When gaseous SiBr3I (10 Pa in 100 Pa of N2) is calculated with unimolecular rate theory on ωB97M(2)//PBE0-D3(BJ) (remark: the same calculation in ωB97M-V missed its lab check on main-group rates), the log k upper limit (base 10, k in s⁻¹) for total one-step unimolecular decomposition at 100 °C is -24.1, the log k upper limit (base 10, k in s⁻¹) for total one-step unimolecular decomposition at 200 °C is -15.9, the log k upper limit (base 10, k in s⁻¹) for total one-step unimolecular decomposition at 300 °C is -10.8, the log k upper limit (base 10, k in s⁻¹) for total one-step unimolecular decomposition at 400 °C is -7.3 and the lower bound on the temperature at which the total one-step unimolecular decomposition rate reaches 0.01 s⁻¹ is 660 °C. When gaseous NbF4 (10 Pa in 100 Pa of N2) is calculated with unimolecular rate theory on CCSD(T)//PBE0-D3(BJ) (remark: the same calculation in ωB97M-V missed its lab check on main-group rates; a ground state's spin is unsure), the log k upper limit (base 10, k in s⁻¹) for total one-step unimolecular decomposition at 100 °C is -59.3, the log k upper limit (base 10, k in s⁻¹) for total one-step unimolecular decomposition at 200 °C is -43.3, the log k upper limit (base 10, k in s⁻¹) for total one-step unimolecular decomposition at 300 °C is -32.9 and the log k upper limit (base 10, k in s⁻¹) for total one-step unimolecular decomposition at 400 °C is -25.7. When gaseous CH3CH(CH3)NH2 (10 Pa in 100 Pa of N2) is calculated with unimolecular rate theory on ωB97M-V//PBE0-D3(BJ) (remark: this method missed its lab check on main-group rates), the log k upper limit (base 10, k in s⁻¹) for total one-step unimolecular decomposition at 100 °C is -26.6, the log k upper limit (base 10, k in s⁻¹) for total one-step unimolecular decomposition at 200 °C is -17.9, the log k upper limit (base 10, k in s⁻¹) for total one-step unimolecular decomposition at 300 °C is -11.8, the log k upper limit (base 10, k in s⁻¹) for total one-step unimolecular decomposition at 400 °C is -7.2 and the lower bound on the temperature at which the total one-step unimolecular decomposition rate reaches 0.01 s⁻¹ is 565 °C. When gaseous Br2 (10 Pa in 100 Pa of N2) is calculated with unimolecular rate theory on PBE0-D3(BJ) (remark: the same calculation in ωB97M-V missed its lab check on main-group rates), the log k upper limit (base 10, k in s⁻¹) for total one-step unimolecular decomposition at 100 °C is -19.5, the log k upper limit (base 10, k in s⁻¹) for total one-step unimolecular decomposition at 200 °C is -13.9, the log k upper limit (base 10, k in s⁻¹) for total one-step unimolecular decomposition at 300 °C is -10.3 and the log k upper limit (base 10, k in s⁻¹) for total one-step unimolecular decomposition at 400 °C is -7.8. We ran unimolecular rate theory on PBE0-D3(BJ) on gaseous CuO (10 Pa in 100 Pa of N2) (remark: the same calculation in ωB97M-V missed its lab check on main-group rates) and found that its log k upper limit (base 10, k in s⁻¹) for total one-step unimolecular decomposition at 100 °C is -30.3, its log k upper limit (base 10, k in s⁻¹) for total one-step unimolecular decomposition at 200 °C is -22.5, its log k upper limit (base 10, k in s⁻¹) for total one-step unimolecular decomposition at 300 °C is -17.4 and its log k upper limit (base 10, k in s⁻¹) for total one-step unimolecular decomposition at 400 °C is -13.8. When gaseous NiO (10 Pa in 100 Pa of N2) is calculated with unimolecular rate theory on PBE0-D3(BJ) (remark: the same calculation in ωB97M-V missed its lab check on main-group rates; a ground state's spin is unsure), the log k upper limit (base 10, k in s⁻¹) for total one-step unimolecular decomposition at 100 °C is -40.9, the log k upper limit (base 10, k in s⁻¹) for total one-step unimolecular decomposition at 200 °C is -30.8, the log k upper limit (base 10, k in s⁻¹) for total one-step unimolecular decomposition at 300 °C is -24.3 and the log k upper limit (base 10, k in s⁻¹) for total one-step unimolecular decomposition at 400 °C is -19.7. We ran unimolecular rate theory on ωB97M(2)//PBE0-D3(BJ) on gaseous Mo(N(CH3)2)4 (10 Pa in 100 Pa of N2) (remark: the same calculation in ωB97M-V missed its lab check on main-group rates) and found that its log k upper limit (base 10, k in s⁻¹) for total one-step unimolecular decomposition at 100 °C is -4.6, its log k upper limit (base 10, k in s⁻¹) for total one-step unimolecular decomposition at 200 °C is 0.7, its log k upper limit (base 10, k in s⁻¹) for total one-step unimolecular decomposition at 300 °C is 4.1, its log k upper limit (base 10, k in s⁻¹) for total one-step unimolecular decomposition at 400 °C is 6.2 and its lower bound on the temperature at which the total one-step unimolecular decomposition rate reaches 0.01 s⁻¹ is 145 °C. When gaseous Ru(CO)5 (10 Pa in 100 Pa of N2) is calculated with unimolecular rate theory on ωB97M-V//PBE0-D3(BJ) (remark: this method missed its lab check on main-group rates), the log k upper limit (base 10, k in s⁻¹) for total one-step unimolecular decomposition at 100 °C is 0.8, the log k upper limit (base 10, k in s⁻¹) for total one-step unimolecular decomposition at 200 °C is 3.6, the log k upper limit (base 10, k in s⁻¹) for total one-step unimolecular decomposition at 300 °C is 5.0, the log k upper limit (base 10, k in s⁻¹) for total one-step unimolecular decomposition at 400 °C is 5.8 and the lower bound on the temperature at which the total one-step unimolecular decomposition rate reaches 0.01 s⁻¹ is 45 °C. When gaseous CHCOH (10 Pa in 100 Pa of N2) is calculated with unimolecular rate theory on CCSD(T)//PBE0-D3(BJ) (remark: the same calculation in ωB97M-V missed its lab check on main-group rates; faster routes may be missing), the log k upper limit (base 10, k in s⁻¹) for total one-step unimolecular decomposition at 100 °C is -28.2, the log k upper limit (base 10, k in s⁻¹) for total one-step unimolecular decomposition at 200 °C is -19.6, the log k upper limit (base 10, k in s⁻¹) for total one-step unimolecular decomposition at 300 °C is -14.0 and the log k upper limit (base 10, k in s⁻¹) for total one-step unimolecular decomposition at 400 °C is -10.2. When gaseous Pt(CH2CHCH2)2 (10 Pa in 100 Pa of N2) is calculated with unimolecular rate theory on ωB97M(2)//PBE0-D3(BJ) (remark: the same calculation in ωB97M-V missed its lab check on main-group rates), the log k upper limit (base 10, k in s⁻¹) for total one-step unimolecular decomposition at 100 °C is -20.2, the log k upper limit (base 10, k in s⁻¹) for total one-step unimolecular decomposition at 200 °C is -11.7, the log k upper limit (base 10, k in s⁻¹) for total one-step unimolecular decomposition at 300 °C is -6.2, the log k upper limit (base 10, k in s⁻¹) for total one-step unimolecular decomposition at 400 °C is -2.3 and the lower bound on the temperature at which the total one-step unimolecular decomposition rate reaches 0.01 s⁻¹ is 410 °C. When gaseous CH3NCH2 (10 Pa in 100 Pa of N2) is calculated with unimolecular rate theory on r2SCAN-D4//PBE0-D3(BJ) (remark: the same calculation in ωB97M-V missed its lab check on main-group rates; faster routes may be missing), the log k upper limit (base 10, k in s⁻¹) for total one-step unimolecular decomposition at 100 °C is -21.6, the log k upper limit (base 10, k in s⁻¹) for total one-step unimolecular decomposition at 200 °C is -13.9, the log k upper limit (base 10, k in s⁻¹) for total one-step unimolecular decomposition at 300 °C is -8.9, the log k upper limit (base 10, k in s⁻¹) for total one-step unimolecular decomposition at 400 °C is -5.5 and the lower bound on the temperature at which the total one-step unimolecular decomposition rate reaches 0.01 s⁻¹ is 555 °C. We ran unimolecular rate theory on ωB97M(2)//PBE0-D3(BJ) on gaseous cyclo[C(CH2CH3)CH2CH2CH2CH] (10 Pa in 100 Pa of N2) (remark: the same calculation in ωB97M-V missed its lab check on main-group rates; faster routes may be missing) and found that its log k upper limit (base 10, k in s⁻¹) for total one-step unimolecular decomposition at 100 °C is -22.3, its log k upper limit (base 10, k in s⁻¹) for total one-step unimolecular decomposition at 200 °C is -14.9, its log k upper limit (base 10, k in s⁻¹) for total one-step unimolecular decomposition at 300 °C is -9.9, its log k upper limit (base 10, k in s⁻¹) for total one-step unimolecular decomposition at 400 °C is -5.9 and its lower bound on the temperature at which the total one-step unimolecular decomposition rate reaches 0.01 s⁻¹ is 525 °C. We ran unimolecular rate theory on ωB97M-V//PBE0-D3(BJ) on gaseous cyclo[C(CO)CHCHCHCH] (10 Pa in 100 Pa of N2) (remark: this method missed its lab check on main-group rates; faster routes may be missing; spin-contaminated) and found that its log k upper limit (base 10, k in s⁻¹) for total one-step unimolecular decomposition at 100 °C is -26.8, its log k upper limit (base 10, k in s⁻¹) for total one-step unimolecular decomposition at 200 °C is -17.3, its log k upper limit (base 10, k in s⁻¹) for total one-step unimolecular decomposition at 300 °C is -11.1, its log k upper limit (base 10, k in s⁻¹) for total one-step unimolecular decomposition at 400 °C is -6.7 and its lower bound on the temperature at which the total one-step unimolecular decomposition rate reaches 0.01 s⁻¹ is 560 °C. We ran unimolecular rate theory on ωB97M-V//PBE0-D3(BJ) on gaseous cyclo[C(C(CH2)(CH3))CHCHC(CH3)CHCH] (10 Pa in 100 Pa of N2) (remark: this method missed its lab check on main-group rates; faster routes may be missing) and found that its log k upper limit (base 10, k in s⁻¹) for total one-step unimolecular decomposition at 100 °C is -35.0, its log k upper limit (base 10, k in s⁻¹) for total one-step unimolecular decomposition at 200 °C is -24.1, its log k upper limit (base 10, k in s⁻¹) for total one-step unimolecular decomposition at 300 °C is -16.9, its log k upper limit (base 10, k in s⁻¹) for total one-step unimolecular decomposition at 400 °C is -11.9 and its lower bound on the temperature at which the total one-step unimolecular decomposition rate reaches 0.01 s⁻¹ is 745 °C. When gaseous WOF2 (10 Pa in 100 Pa of N2) is calculated with unimolecular rate theory on PBE0-D3(BJ) (remark: the same calculation in ωB97M-V missed its lab check on main-group rates; the fastest channel needs a change of spin, so may be far slower), the log k upper limit (base 10, k in s⁻¹) for total one-step unimolecular decomposition at 100 °C is -63.8, the log k upper limit (base 10, k in s⁻¹) for total one-step unimolecular decomposition at 200 °C is -47.5, the log k upper limit (base 10, k in s⁻¹) for total one-step unimolecular decomposition at 300 °C is -37.0 and the log k upper limit (base 10, k in s⁻¹) for total one-step unimolecular decomposition at 400 °C is -29.7. We ran unimolecular rate theory on ωB97M(2)//PBE0-D3(BJ) on gaseous MoBr4 (10 Pa in 100 Pa of N2) (remark: the same calculation in ωB97M-V missed its lab check on main-group rates) and found that its log k upper limit (base 10, k in s⁻¹) for total one-step unimolecular decomposition at 100 °C is -22.6, its log k upper limit (base 10, k in s⁻¹) for total one-step unimolecular decomposition at 200 °C is -14.8, its log k upper limit (base 10, k in s⁻¹) for total one-step unimolecular decomposition at 300 °C is -9.8, its log k upper limit (base 10, k in s⁻¹) for total one-step unimolecular decomposition at 400 °C is -6.5 and its lower bound on the temperature at which the total one-step unimolecular decomposition rate reaches 0.01 s⁻¹ is 620 °C.